Task: estimate the r2SCAN+rVV10 result for Sb on the Sn site in BiSnIn₃ [P1̄] (substitution level 1/6) (remark: doubtful: it includes the strain energy of another functional's geometry).
Answer: substitution energy -0.2 eV

Task: estimate the r2SCAN+D3(BJ)-ATM result for Sn on the Y site in hexagonal yttrium disilicide (substitution level 1/8).
Answer: substitution energy 4.1 eV

Task: estimate the DFT (r2SCAN) result for Gd substituting for Y in Y2TaPt9 [P4/mmm] (1 in 4).
Answer: substitution energy 0.3 eV

Task: estimate the DFT (r2SCAN) result for Hf substituting for Ga in FeCo2Ga [Fm-3m] (1 in 8).
Answer: substitution energy 0.3 eV

Task: estimate the MACE-MPA-0 (machine-learned potential) result for Te substituting for S (next to 1 Ag and 3 In) in AgInS2 [Pmn21] (1 in 16).
Answer: substitution energy 0.3 eV

Task: estimate the r2SCAN+D3(BJ)-ATM result for Bi substituting for Te (site 2 of 3) in HgZn5Se3Te3 [Cm] (1 in 9) (remark: doubtful).
Answer: substitution energy 2.2 eV

Q: What does r2SCAN+SOC give for In substituting for Ga in LaAuGa2 [R-3m] (1 in 16) (remark: doubtful: it includes the strain energy of another functional's geometry)?
A: The substitution energy is 0.4 eV.

Task: estimate the DFT (PBEsol) result for In substituting for Zn in FeIr2Zn [P4/mmm] (1 in 8).
Answer: substitution energy 0.5 eV

Task: estimate the r2SCAN+SOC result for Ti substituting for V in VIr2Co [P4/mmm] (1 in 8) (remark: doubtful: it includes the strain energy of another functional's geometry).
Answer: substitution energy -0.9 eV

Q: What does DFT (PBEsol) give for Bi on the Pb site (site 1 of 5) in Sn₂Pb₅S₅Se₂ [Cm] (substitution level 1/15)?
A: The substitution energy is 0.8 eV.

Task: estimate the DFT (PBEsol) result for Pd on the Li site in LiSb₃O₈ [P2₁/c] (substitution level 1/4).
Answer: substitution energy 4.9 eV

Task: estimate the r2SCAN+rVV10 result for Ni on the Pd site (4-fold site) in Al₄CuPd₃La₂ [P4̄m2] (substitution level 1/12).
Answer: substitution energy 0.9 eV

Q: What does DFT (PBEsol) give for Sb on the Cr site in Pd₆MnCr [P4/mmm] (substitution level 1/4)?
A: The substitution energy is -1.6 eV.

Q: What does MACE-MPA-0 (machine-learned potential) give for Pt on the Nb site in Nb₃S₄ [P6₃/m] (substitution level 1/12)?
A: The substitution energy is 2.7 eV.

Task: estimate the DFT (PBEsol) result for Hf on the Ti site (next to 6 Ge, 4 Si, 2 Ti and 2 W) in WTi₃Ge₄Si₄ [P2] (substitution level 1/6).
Answer: substitution energy 0.2 eV

Task: estimate the r2SCAN+rVV10 result for Fe on the Co site in PtCoBa₂O₆ [Fm3̄m] (substitution level 1/4) (remark: not the ground state; doubtful: the run may have ended in a false, metastable or unconverged electronic or spin state).
Answer: substitution energy -1.7 eV

Q: What does DFT (r2SCAN) give for Ge on the W site in hP12-tungsten diboride [P6₃/mmc] (substitution level 1/16)?
A: The substitution energy is 4.6 eV.

Q: What does PET-OMat-S (machine-learned potential) give for Fe on the Pd site in In₄Ag₂PdBa [R3̄m] (substitution level 1/4)?
A: The substitution energy is 2.0 eV.

Task: estimate the MACE-MPA-0+D3(BJ) (machine-learned potential) result for Na on the Sr site in OsSr₂O₆ [P3̄] (substitution level 1/6).
Answer: substitution energy 4.4 eV

Q: What does PBEsol+D3(BJ) give for In on the Ge site in chalcopyrite magnesium germanium diarsenide (substitution level 1/8) (remark: doubtful: it includes the strain energy of another functional's geometry)?
A: The substitution energy is 0.6 eV.

Task: estimate the DFT (r2SCAN) result for Na on the Ti site in Al₁₆Ir₇Ti₆ [Fm3̄m] (substitution level 1/6).
Answer: substitution energy 2.1 eV

Task: estimate the rVV10 result for In on the Ga site (site 1 of 3) in Ga₄AuPd₃Sr₂ [P4̄m2] (substitution level 1/16) (remark: doubtful: it includes the strain energy of another functional's geometry).
Answer: substitution energy 0.3 eV

Task: estimate the DFT-LDA result for Ru on the Ir site (site 2 of 2) in Ir₃MoZr₄ [I4/mmm] (substitution level 1/12) (remark: doubtful: it includes the strain energy of another functional's geometry).
Answer: substitution energy 0.4 eV

Q: What does PET-OMAD-S (machine-learned potential) give for Hf on the Mo site in RuMoTaTi [F4̄3m] (substitution level 1/8)?
A: The substitution energy is 1.0 eV.

Task: estimate the DFT (r2SCAN) result for Sn on the Al site (next to 4 Pt) in Al₃CuPt₂ [P4̄m2] (substitution level 1/12).
Answer: substitution energy 1.0 eV

Task: estimate the r2SCAN+SOC result for I on the Se site in HgCu₂SiSe₂Te₂ [C2] (substitution level 1/8) (remark: doubtful: it includes the strain energy of another functional's geometry).
Answer: substitution energy 1.2 eV

Task: estimate the r2SCAN+D3(BJ) result for I substituting for Te (site 1 of 3) in ZrTe3 [P21/m] (1 in 24).
Answer: substitution energy -0.4 eV

Q: What does r2SCAN+D3(BJ) give for As on the S site (site 4 of 4) in WTaS₄ [R3m] (substitution level 1/16)?
A: The substitution energy is 2.5 eV.

Task: estimate the DFT (PBEsol) result for As on the Se site (site 1 of 6) in ZnCs₂P₂Se₆ [P1̄] (substitution level 1/24).
Answer: substitution energy 1.6 eV

Task: estimate the SOGGA11 result for Mn on the Cd site (site 1 of 2) in Cd₃MgTe₄ [Pmm2] (substitution level 1/12) (remark: doubtful: it includes the strain energy of another functional's geometry).
Answer: substitution energy 0.4 eV

Task: estimate the DFT (PBEsol) result for La on the Y site in AlScY₂O₆ [P2₁/c] (substitution level 1/8).
Answer: substitution energy 0.4 eV

Task: estimate the hybrid DFT (HSE06) result for Te on the Se site in chalcopyrite silver gallium diselenide (substitution level 1/16) (remark: doubtful: it includes the strain energy of another functional's geometry).
Answer: substitution energy 0.5 eV